We ran LAK on r2SCAN geometries on an O atom (neighbours Ga at 1.83 Å (which has 4 O), Zn at 2.07 Å (4 O), In at 2.18 Å (5 O); H at 2.06 Å; 2.06 Å from the defect) at interstitial H (charge 0; as H on metal; nearest metals Zn at 2.0 Å, Ga at 2.5 Å, Zn at 2.6 Å, Ga at 2.8 Å and Ga at 3.2 Å) in glassy InGaZnO4 (remark: a learned potential made the glass; the structure isn't a minimum in HSE06; this form is never the stable one in HSE06) and found that its isotropic ¹⁷O hyperfine constant a_iso is -101 MHz, its ¹⁷O hyperfine principal value (smallest in magnitude) is -76.0 MHz, its ¹⁷O hyperfine tensor eigenvalue of second-largest magnitude is -76.0 MHz and its ¹⁷O hyperfine principal value (largest in magnitude) is -151 MHz.

We ran r2SCAN ΔSCF on r2SCAN+rVV10 geometries on an O atom (in C2H7HfO3Zn; bonded to Zn and Hf; accepting an H bond from O) of the adsorbed product of the step Hf-O-H* + ZnEt2 → Hf-O-ZnEt* + C2H6 (earlier: HfCl4 binds at O-H and loses Cl as HCl, then H2O replaces the grafted group's Cl with OH, releasing HCl (three times)) on (101) face of alpha-cristobalite SiO2 carrying 4.9 hydroxyls per square nanometre as single silanols (at a coverage of 0.61/nm²) (remark: not checked against measurements; the product may have lower forms) and found that its O 1s chemical shift referenced to the oxygen atom bonded to 2 H in the free H2O molecule is -3.96 eV, its O 1s binding-energy shift excluding final-state relaxation, relative to O coordinated to 2 H in gaseous H2O is -0.39 eV and its screening contribution to the O 1s binding energy shift with respect to O bound to 2 H atoms in gaseous H2O is -3.57 eV.